Simulation summary

We ran HSE06 on a S dopant on a Te site in CuSbTe (space group #198) (1 out of 8) and found that its average DOS within approximately ±0.4 eV of the Fermi level is 0.433 states/eV per atom.

We ran rVV10 on a Sb dopant on a Te site (site 1 of 3) in In4SSe2Te3 (space group #8) (1 out of 9) and found that its substitution energy is 0.84 eV.

We ran PBEsol on Ga substituting for Si in Co3Si (space group I4/mmm) (1 in 8) and found that its lattice constant a is 3.544 Å, its cell parameter along the c axis is 6.596 Å, its average of the 12 shortest interatomic distances from the doping site is 2.478 Å and its relative change in volume per atom is 0.844 %.

We ran SG4 on the (001) surface of Ta10Nb (space group C2/m) (14.2 Å film) (remark: doubtful: it includes the strain energy of another functional's geometry) and found that its surface formation energy is 2.97 J m-2.